{"formula": "monoclinic AlGa5P4Sb2", "sg": "Cm", "xc": "r²SCAN", "formation energy [eV per atom]": -0.35}
{"formula": "monoclinic Cl6Pb2Pd", "sg": "P2_1/c", "case": "(0 0 1)-oriented surface, film 4.0 angstroms in thickness", "xc": "r2SCAN+rVV10", "calculated Eg [eV]": 1.96}
{"formula": "monoclinic Al8CuRu3", "sg": "C2/m", "xc": "MACE-MPA-0 (machine-learned potential)", "mean atomic volume [A^3/atom]": 13.9}
{"formula": "tetragonal At2Cl2Cs2Sn", "sg": "I4/mmm", "xc": "GGA-PBEsol", "effective mass of electrons [m0]": 0.25}
{"formula": "TlCO2H", "case": "(001)-oriented film, thickness of about 9 Å, with substitution of the outermost O by Se", "xc": "GGA-PBEsol", "electron affinity χ [eV]": 3.69}
{"formula": "orthorhombic BPd4Pt2", "sg": "Fddd", "case": "v_Pd× center, relative to the pure elements, supercell of 28 atoms", "xc": "PET-OMat-S (machine-learned potential)", "formation enthalpy [eV]": 1.26}
{"formula": "monoclinic In3S5SeY3", "sg": "Cm", "xc": "r²SCAN", "formation energy [eV per atom]": -1.62}
{"formula": "orthorhombic AgGe4Ir3Sr2", "sg": "C222", "case": "v_Ir× center (4-fold site), relative to the pure elements, supercell of 30 atoms", "xc": "HSE", "remark": "doubtful: it includes the strain energy of another functional's geometry", "formation enthalpy [eV]": 0.68}
{"formula": "cubic GaPu3", "sg": "Pm-3m", "case": "(3 1 1)-oriented surface, film 8.0 angstroms in thickness", "xc": "r²SCAN", "remark": "not the ground state", "calculated Eg [eV]": 0.00}
{"formula": "hexagonal CoGaY", "sg": "P-62m", "case": "(10-10)-oriented surface, film 17.9 angstroms in thickness", "xc": "GGA-PBEsol", "surface energy γ [J m-2]": 1.67}
{"formula": "hexagonal GeIrZn2", "sg": "P6_3/mmc", "case": "(0001)-oriented surface, film 4.1 angstroms in thickness", "xc": "LDA+SOC", "D(E) averaged from about 0.2 eV below to about 0.2 eV above EF [states/eV per atom]": 0.220}
{"formula": "monoclinic CsInP2Zn", "sg": "C2/m", "case": "(1 1 0)-oriented surface, film 11.9 angstroms in thickness", "xc": "MS-PBEl", "valence band maximum below the vacuum level [eV]": 3.10}
{"formula": "rhombohedral Ga2SeY2", "sg": "R-3m", "case": "S_Se center, 1 out of 7", "xc": "r²SCAN", "D(E) averaged from about 0.4 eV below to about 0.4 eV above EF [states/eV per atom]": 0.218}
{"formula": "hexagonal Pd6ScSn2", "sg": "P-62m", "xc": "SevenNet-0 (machine-learned potential)", "B0 [GPa]": 131}
{"formula": "tetragonal Br2HK", "sg": "I4/mcm", "xc": "r²SCAN", "mh* (harmonic average over directions) [m0]": 1.069}
{"formula": "orthorhombic AuInLa", "sg": "Pnma", "xc": "GGA-PBEsol", "B0 [GPa]": 80}
{"formula": "monoclinic AgAuNi2Sn4", "sg": "C2/m", "case": "(0 1 0)-oriented surface, film 8.2 angstroms in thickness", "xc": "r²SCAN", "surface energy γ [J m-2]": 1.03}
{"formula": "trigonal Ga5InS6", "sg": "P3m1", "case": "Al_In center, 1 out of 4", "xc": "r2SCAN+D3(BJ)", "calculated widest band gap in the vicinity of the Fermi level [eV]": 1.747, "calculated HOMO-LUMO energy gap ΔEHL [eV]": 1.747}
{"formula": "monoclinic C3Mo2W4", "sg": "Cm", "xc": "r²SCAN", "D(E) averaged from about 0.4 eV below to about 0.4 eV above EF [states/eV per atom]": 0.554}
{"formula": "trigonal AuBiPdSn", "sg": "P3m1", "case": "(11-20)-oriented surface, film 6.4 angstroms in thickness", "xc": "HSE", "calculated Eg [eV]": 0.00}
{"formula": "NaCl-type magnesium selenide", "xc": "GGA-PBEsol", "Voigt-Reuss-Hill Poisson ratio ν_VRH": 0.222, "polycrystalline longitudinal elastic wave velocity vl [km s⁻¹]": 5.407, "transverse wave speed cT in a polycrystalline solid [km s⁻¹]": 3.234, "θD from elastic constants [K]": 391.0}
{"formula": "Sr3Pt7Zn2", "sg": "C2/m", "xc": "BEEF-vdW", "D(E) averaged from about 0.4 eV below to about 0.4 eV above EF [states/eV per atom]": 0.449}
{"formula": "rhombohedral Cu2GaRuSc4", "sg": "R-3m", "case": "(10-10)-oriented surface, film 5.3 angstroms in thickness", "xc": "r²SCAN", "surface energy γ [J m-2]": 1.67}
{"formula": "rhombohedral Al4Ir2Mn", "sg": "R-3m", "case": "(0001)-oriented surface, film 20.1 angstroms in thickness", "xc": "PBEsol+SOC", "magnetic moment per atom [μB/atom]": 0.45}
{"formula": "tetragonal CoGePd", "sg": "P4/nmm", "xc": "SevenNet-l3i5 (machine-learned potential)", "mean atomic volume [A^3/atom]": 14.1}
{"formula": "rhombohedral Ag3NO3Se", "sg": "R3c", "case": "Sn_Ag center, 1 out of 12", "xc": "HSE", "ΔE_sub [eV]": 0.65}
{"formula": "monoclinic S8Sn2TaZr", "sg": "P2/m", "case": "In_Sn center (site 2 of 2), 1 out of 4", "xc": "HSE06+D3(BJ)", "remark": "doubtful: the average over energy may be far from the value at the Fermi level itself, and can even change the other way", "D(E) averaged from about 0.4 eV below to about 0.4 eV above EF [states/eV per atom]": 0.172}
{"formula": "cubic In3Na", "sg": "Pm-3m", "case": "O_i× center, 32-atom host supercell", "xc": "BEEF-vdW", "D(E) averaged from about 0.4 eV below to about 0.4 eV above EF [states/eV per atom]": 0.399}
{"formula": "monoclinic Ag5La3Zn6", "sg": "C2/m", "xc": "r²SCAN", "D(E) averaged from about 0.4 eV below to about 0.4 eV above EF [states/eV per atom]": 0.550}
{"formula": "MnFe8", "sg": "I4/mmm", "case": "(110) surface, 11.8 Å film", "xc": "HSE", "remark": "doubtful: it includes the strain energy of another functional's geometry", "surface energy γ [J m-2]": 2.23}
{"formula": "rhombohedral BiGaSnTe", "sg": "R3m", "case": "Ga_Bi× center, 28-atom host supercell", "xc": "vdW-DF-cx", "D(E) averaged from about 0.4 eV below to about 0.4 eV above EF [states/eV per atom]": 0.131}
{"formula": "monoclinic CSSeTa2", "sg": "P2/m", "xc": "OFR2", "calculated Eg [eV]": 0.00}